First-principles data

The initial uptake of tetraisopropoxohafnium after the inhibitor bis(dimethylamino)dimethylsilane (100 Pa; a layer with a one-molecule gap in each cell wherever it stays) on bare W(110) surface relative to amorphous SiO2 with 4.1 OH nm⁻² (precursor pressure at the surface 10 Pa) was studied in transition-state theory on optB88-vdW//r²SCAN+rVV10 (no better than guessing on published processes) (remark: r2SCAN+rVV10 missed its lab check on sticking probabilities; first steps on ideal surfaces, not a film's selectivity; one patch of a glass that a learned potential made; the slab has a lower form; this approach missed its lab check on selectivity; uptake on SiO2 may be too high; uptake on W(110) may be too high), where its orders of magnitude by which uptake on W(110) is faster than on SiO2 at 150 °C equals 0.0, its orders of magnitude by which uptake on W(110) is faster than on SiO2 at 250 °C equals 0.0 and its orders of magnitude by which uptake on W(110) is faster than on SiO2 at 350 °C equals 0.0.